| Formula | Symmetry | Method | Result | lab value |
|---|---|---|---|---|
| K2MgHfSe4 | P2/m | r2SCAN+rVV10 | mean Bader basin volume (K) 20.8 Å³; mean Bader basin volume (Mg) 6.2 Å³; mean Bader basin volume (Hf) 13.5 Å³; mean Bader basin volume (Se) 35.9 Å³ | - |
| PbCuPdF6 (lead copper palladium fluoride) | C2 | r2SCAN+U | calculated least direct gap 1.36 eV; calculated band gap with spin-orbit coupling 1.23 eV | - |
| NaPaOSe2 | Cmcm | r²SCAN | mean Bader charge (Na) 0.86 e; mean Bader charge (Pa) 2.48 e; mean Bader charge (O) -1.19 e; mean Bader charge (Se) -1.08 e | - |
| La-Cu-Sn compound La8CuSn2 | C2/m | r²SCAN | electrons per atom (filled shells, La 5d) 2.3; band centre from the Fermi level (filled shells, La 5d) -1.30 eV; electrons per atom (filled shells, La 4f) 0.1; band centre from the Fermi level (filled shells, La 4f) -1.00 eV; electrons per atom (filled shells, Cu 3d) 9.6; band centre from the Fermi level (filled shells, Cu 3d) -3.24 eV | - |
| Zr-Ru-Al compound ZrRuAl3 | Pm-3m | r²SCAN | permittivity at 633 nm (ε1) 2.8; permittivity at 633 nm (ε2) 20 | - |
| Sc2Ti4Al3N3 | C2/c | r²SCAN | mean Bader charge (Sc) 1.60 e; mean Bader charge (Ti) 1.37 e; mean Bader charge (Al) -0.97 e; mean Bader charge (N) -1.92 e | - |
| Li2CrSnF6 | P1 | r2SCAN+U | energy of formation -2.8 eV/atom | - |
| CrV2Te3Se | Cm | r²SCAN | elastic constant (C11) 101 GPa; elastic constant (C12) 38.0 GPa; elastic constant (C13) 27.2 GPa; elastic constant (C22) 107 GPa; elastic constant (C23) 47.0 GPa; elastic constant (C33) 118 GPa | - |
| V6AuSb (vanadium gold antimonide) | Pm-3 | r²SCAN | electrons per atom (filled shells, Sb 5p) 3.8; band centre from the Fermi level (filled shells, Sb 5p) -4.57 eV | - |
| ScHfZn4 | F-43m | r²SCAN | energy of formation -0.3 eV/atom | - |
| V6O5F19 | Cm | r2SCAN+U+rVV10 | elastic constant (C46) 0.6 GPa | - |
| BaPtPuS3 (barium platinum plutonium sulfide) | Cmcm | r²SCAN | distance to the next valence band of its spin 0.00 eV | - |
| YbMo6S8 (ytterbium molybdenum sulfide) | R-3 | r²SCAN | mean Bader basin volume (Yb) 16.3 Å³; mean Bader basin volume (Mo) 13.2 Å³; mean Bader basin volume (S) 22.5 Å³ | - |
| Sc4Sb2AsS | P2/m | r²SCAN | states at the Fermi level 0.29 per eV per atom | - |
| MgZn4(Se2O4)(Se2O5)2(SeO3)2 | P1 | r²SCAN | mean Bader basin volume (Mg) 5.0 Å³; mean Bader basin volume (Zn) 9.7 Å³; mean Bader basin volume (Se) 14.8 Å³; mean Bader basin volume (O) 14.2 Å³ | - |
| LaVO3 (lanthanum vanadium oxide) | Imma | HSE | calculated band gap 2.7 eV | LaVO3 (perovskite, Pnma): optical gap 1.0 eV (approximate value) |
| Ti3Mn3GeSi2 | P-62m | r²SCAN | mean spins with what they induce (Mn) 2.53 μB | - |
| Li2CaOsO6 (lithium calcium osmium oxide) | P21/c | r²SCAN | calculated band gap 1.2 eV | - |
| TiTaSi2As2 | P4mm | r²SCAN | permittivity at 633 nm (ε1) 19; permittivity at 633 nm (ε2) 16 | - |
| Li2BaGeTe4 | I-42m | r2SCAN+rVV10 | electron density of states mass 0.31 m_e; effective density of conduction states at 300 K 4.4e+18 per cm³; distance to the next conduction band 2.75 eV; hole mass 0.57 m_e; hole density of states mass 0.58 m_e; effective density of valence states at 300 K 1.1e+19 per cm³ | - |
| LaY2In6 | P6/mmm | r²SCAN | electrons per atom (filled shells, In 5s) 1.0; band centre from the Fermi level (filled shells, In 5s) -6.18 eV; electrons per atom (filled shells, In 5p) 2.1; band centre from the Fermi level (filled shells, In 5p) -2.83 eV | - |
| ScTiO3 (scandium titanium oxide) | R-3 | r2SCAN+U | net moment 0.0 μB/atom | - |
| Sc3Ni2Pd | P4/mmm | r²SCAN | volume 16 Å³/atom | - |
| BaLuFe4O7 | P21 | r2SCAN+U | bulk modulus 120 GPa | - |
| CeSe4Br6 | P-1 | r2SCAN+rVV10 | energy of formation -0.8 eV/atom | - |
| CeCo4B (cerium cobalt boride) | P6/mmm | r²SCAN | interband ε2 (3 eV) 19; interband ε2 (5 eV) 6.8 | - |
| K4ZnSi2O7 | P-1 | r²SCAN | electron mass (at 10° from the normal to the ac plane) 0.51 m_e; electron mass (at 12° from [101]) 0.55 m_e; electron mass (along [10−1]) 0.60 m_e | - |
| CoGaAlS4 (cobalt gallium aluminum sulfide) | P4122 | r²SCAN | field gradient Vzz (Co) -11.8 ×10²¹ V/m²; field gradient's asymmetry (Co) 0.33; quadrupole coupling size (Co) 120 MHz; highest NQR line (Co) 25.4 MHz; field gradient Vzz (Ga) -1.45 ×10²¹ V/m²; field gradient's asymmetry (Ga) 0.95 | - |
| Ti-Nb-Rh compound TiNb4Rh5 | P4/mmm | r²SCAN | plasma frequency 5.91 eV; rms Fermi velocity 5.40 ×10⁵ m/s; resistivity times mean free path 8.08 ×10⁻¹⁶ Ω m²; lowest plasma frequency 5.18 eV; highest plasma frequency 6.24 eV; resistivity times mean free path along best axis 7.27 ×10⁻¹⁶ Ω m² | - |
| La-Ni-In compound La3NiIn11 | P4/mmm | r²SCAN | plasma frequency 4.41 eV; rms Fermi velocity 6.43 ×10⁵ m/s; resistivity times mean free path 17.8 ×10⁻¹⁶ Ω m²; lowest plasma frequency 3.13 eV; highest plasma frequency 4.92 eV; resistivity times mean free path along best axis 14.6 ×10⁻¹⁶ Ω m² | - |
| La-Y-Sc compound LaY6Sc2 | P-62m | r²SCAN | electrons per atom (filled shells, La 5d) 2.6; band centre from the Fermi level (filled shells, La 5d) -1.16 eV; electrons per atom (filled shells, La 4f) 0.1; band centre from the Fermi level (filled shells, La 4f) -0.67 eV; electrons per atom (filled shells, Y 4d) 2.1; band centre from the Fermi level (filled shells, Y 4d) -0.94 eV | - |
| Mg4ScS5 (magnesium scandium sulfide) | I4/mmm | r²SCAN | states at the Fermi level 0.16 per eV per atom | - |